DFT results

r2SCAN+U run on YbUSi2O7 (space group C2, no. 5) finished: absolute value of the spin moment μ_S at the Yb site (SOC included) = 0.33 μB, absolute value of the spin moment μ_S at the U site (SOC included) = 1.92 μB, net spin magnetic moment including spin–orbit interaction = 1.99 μB per formula unit
r2SCAN+rVV10 run on Ag2TaF8 (space group C2/m, no. 12) finished: absolute value of the spin moment μ_S at the Ag site (SOC included) = 0.31 μB, net spin magnetic moment including spin–orbit interaction = 0.97 μB per formula unit